First-principles data

DFT (PBE) run on SnZrSiGeO8 in No. 47 (remark: doubtful: it includes the strain energy of another functional's geometry) finished: ΔH_mix relative to Sn2SiGeO8 (Pmmm) and Zr2SiGeO8 (Pmmm) = 1.066 meV atom⁻¹